First-principles data

PBEsol+DMFT predicts that Ti₂Cr₂CN₃(112̄0) [R3̄m] (5.9 Å thick film) has a largest paramagnetic-state d-shell local moment at long times of 0.704 μB, a largest equal-time local magnetic moment of any d shell of 2.049 μB and a quasiparticle mass enhancement factor m*/m_b of 1.575. PBEsol+DMFT gives Rh substituting for Pt (next to 4 Cu and 8 Pt) in Pt6CuSb [P4/mmm] (1 in 24) a largest paramagnetic-state d-shell local moment at long times of 0.226 μB and a largest equal-time local magnetic moment of any d shell of 1.261 μB. PBEsol+DMFT gives a Nb_{Si} center in beta-Si₃N₄ (with 8.33% niobium) a largest paramagnetic-state d-shell local moment at long times of 0.870 μB and a largest equal-time local magnetic moment of any d shell of 1.613 μB. PBEsol+DMFT predicts that a neutral Al vacancy (site 2 of 3) in Fe4CoAl5 [P4/mmm] (40-atom cell) has a largest paramagnetic-state d-shell local moment at long times of 1.155 μB and a largest equal-time local magnetic moment of any d shell of 1.991 μB. PBEsol+DMFT predicts that YNi4Sn6 [I-42m] has a largest paramagnetic-state d-shell local moment at long times of 0.052 μB, a largest equal-time local magnetic moment of any d shell of 0.941 μB and a quasiparticle mass enhancement factor m*/m_b of 1.127. PBEsol+DMFT gives intermetallic NbCoPtAl [F222] a largest paramagnetic-state d-shell local moment at long times of 0.745 μB and a largest equal-time local magnetic moment of any d shell of 1.712 μB. PBEsol+DMFT gives the potassium iron arsenide KFeAs [P4/nmm] a largest paramagnetic-state d-shell local moment at long times of 0.641 μB and a largest equal-time local magnetic moment of any d shell of 1.887 μB. PBEsol+DMFT gives intermetallic VRuIrGa [F4̄3m] a largest paramagnetic-state d-shell local moment at long times of 0.828 μB, a largest equal-time local magnetic moment of any d shell of 1.939 μB and a quasiparticle mass enhancement factor m*/m_b of 1.706. PBEsol+DMFT gives a V_{Fe} (q = 0) center (site 1 of 4) in intermetallic Fe₁₅Co [Pm3̄m] (supercell of 32 atoms) a largest paramagnetic-state d-shell local moment at long times of 1.851 μB and a largest equal-time local magnetic moment of any d shell of 2.390 μB. PBEsol+DMFT gives an Ir_{Fe} center in barium ruthenium iron oxide Ba₂RuFeO₆ [Fm3̄m] (1/4 substitution) (remark: not the ground state) a largest paramagnetic-state d-shell local moment at long times of 4.579 μB and a largest equal-time local magnetic moment of any d shell of 4.621 μB. PBEsol+DMFT predicts that a (101̄0)-oriented surface of lithium rhodium selenide LiRhSe₂ [P3̄m1] (6.5 Å thick film) has a largest paramagnetic-state d-shell local moment at long times of 0.046 μB and a largest equal-time local magnetic moment of any d shell of 1.194 μB. PBEsol+DMFT predicts that intermetallic FeGa [R3̄m] has a largest paramagnetic-state d-shell local moment at long times of 1.640 μB and a largest equal-time local magnetic moment of any d shell of 2.243 μB. PBEsol+DMFT predicts that intermetallic CoPt [P4/nmm] has a largest paramagnetic-state d-shell local moment at long times of 1.172 μB, a largest equal-time local magnetic moment of any d shell of 1.749 μB and a quasiparticle mass enhancement factor m*/m_b of 2.722. PBEsol+DMFT predicts that a Hf_{Zr} center in intermetallic ZrTaCo₄ [F4̄3m] (1/4 substitution) has a largest paramagnetic-state d-shell local moment at long times of 0.289 μB and a largest equal-time local magnetic moment of any d shell of 1.499 μB. PBEsol+DMFT predicts that Fe₆Ge₂P(101̄0) [P6̄2m] (16.4 Å thick film) has a largest paramagnetic-state d-shell local moment at long times of 2.318 μB and a largest equal-time local magnetic moment of any d shell of 2.601 μB. PBEsol+DMFT gives the (100) surface of MnPt2Cu6 [C2/m] (5.3 Å film) (remark: not the ground state) a largest paramagnetic-state d-shell local moment at long times of 3.680 μB and a largest equal-time local magnetic moment of any d shell of 3.803 μB. PBEsol+DMFT gives a Hᵢ (q = 0) center in intermetallic ScCoZn [P31m] (supercell of 27 atoms) a largest paramagnetic-state d-shell local moment at long times of 0.219 μB and a largest equal-time local magnetic moment of any d shell of 1.380 μB. PBEsol+DMFT gives intermetallic La₃Ag₂NiSn₃ [P6̄2m] a largest paramagnetic-state d-shell local moment at long times of 0.070 μB, a largest equal-time local magnetic moment of any d shell of 1.001 μB and a quasiparticle mass enhancement factor m*/m_b of 1.059. PBEsol+DMFT predicts that Ti substituting for Mg in rock-salt MgSe [Fm-3m] (1 in 16) has a largest paramagnetic-state d-shell local moment at long times of 1.948 μB and a largest equal-time local magnetic moment of any d shell of 2.119 μB. PBEsol+DMFT gives a Mn_{Fe} center in iron cobalt aluminum carbide FeCo₂AlC [P2/m] (1/6 substitution) a largest paramagnetic-state d-shell local moment at long times of 1.384 μB and a largest equal-time local magnetic moment of any d shell of 2.270 μB. PBEsol+DMFT predicts that Ni2SiO4 [Fd-3m] has a largest paramagnetic-state d-shell local moment at long times of 1.872 μB and a largest equal-time local magnetic moment of any d shell of 1.905 μB. PBEsol+DMFT predicts that a Co_{Pd} center (site 3 of 4) in intermetallic Pt₄Pd₇Ni [P3̄m1] (with 14.3% cobalt) has a largest paramagnetic-state d-shell local moment at long times of 1.530 μB and a largest equal-time local magnetic moment of any d shell of 1.914 μB. PBEsol+DMFT gives the magnesium manganese silicide MgMnSi [P4/nmm] a largest paramagnetic-state d-shell local moment at long times of 1.745 μB and a largest equal-time local magnetic moment of any d shell of 2.477 μB. PBEsol+DMFT predicts that Se substituting for P (site 3 of 4) in Hf4Ni3P8 [P-4m2] (12.5% Se) has a largest paramagnetic-state d-shell local moment at long times of 0.055 μB and a largest equal-time local magnetic moment of any d shell of 0.965 μB. PBEsol+DMFT gives bcc Mo a largest paramagnetic-state d-shell local moment at long times of 0.048 μB, a largest equal-time local magnetic moment of any d shell of 1.748 μB and a quasiparticle mass enhancement factor m*/m_b of 1.102. PBEsol+DMFT predicts that Ti substituting for Ta in TaNi3 [Pm-3n] (1 in 8) has a largest paramagnetic-state d-shell local moment at long times of 0.103 μB and a largest equal-time local magnetic moment of any d shell of 1.625 μB. PBEsol+DMFT predicts that a V_{Pt} (q = 0) center (next to 5 Ni and 7 Pt) in intermetallic Pt₇Ni₅ [P2/m] (supercell of 24 atoms) has a largest paramagnetic-state d-shell local moment at long times of 0.432 μB and a largest equal-time local magnetic moment of any d shell of 1.073 μB. PBEsol+DMFT gives a V_{Fe} (q = 0) center (site 1 of 2) in iron rhodium antimonide Fe₃RhSb₈ [P2/m] (supercell of 24 atoms) a largest paramagnetic-state d-shell local moment at long times of 0.562 μB and a largest equal-time local magnetic moment of any d shell of 1.739 μB. PBEsol+DMFT predicts that a V_{Ru} (q = 0) center in ruthenium silver fluoride RuAgF₆ [R3̄] (supercell of 32 atoms) has a largest paramagnetic-state d-shell local moment at long times of 2.690 μB and a largest equal-time local magnetic moment of any d shell of 2.896 μB. PBEsol+DMFT gives GdFeO3-type YVO₃ a largest paramagnetic-state d-shell local moment at long times of 1.918 μB and a largest equal-time local magnetic moment of any d shell of 2.136 μB. PBEsol+DMFT predicts that a Cu_{Fe} center (next to 4 Fe and 8 Pt) in intermetallic Fe₆CoPt₂Ni [P4mm] (with 16.7% copper) has a largest paramagnetic-state d-shell local moment at long times of 2.600 μB and a largest equal-time local magnetic moment of any d shell of 2.814 μB. PBEsol+DMFT gives the ruthenium boride Ru₂B₃ [P6₃/mmc] a largest paramagnetic-state d-shell local moment at long times of 0.081 μB and a largest equal-time local magnetic moment of any d shell of 1.512 μB.